DFT results

BN, B recoil, hexagonal BN structure, bonded to 3 N, 192-atom cell at 0 K, at r2SCAN+rVV10's lattice, kicked about 3° off [11-20], 33° from pointing at a bonded neighbour, on a line that passes 0.1 Å from the B atom 2.5 Å ahead, one trajectory after a recoil of 81 eV by RPBE on r2SCAN geometries (remark: not checked against measurements) → excess energy of the relaxed damaged cell over the undamaged cell 10.66 eV
AlF3, recoiling F atom, α-AlF3 structure, bonded to 2 Al, 176-atom cell at 0 K, kicked about 3° off the line of one of its bonds, towards that neighbour, 3° from pointing at a bonded neighbour, 124° from the c axis, on a line that passes 0.1 Å from the Al atom 1.8 Å ahead, one trajectory after a recoil of 56.3 eV by PBEsol on r2SCAN geometries (remark: not checked against measurements) → excess energy of the relaxed damaged cell over the undamaged cell 5.26 eV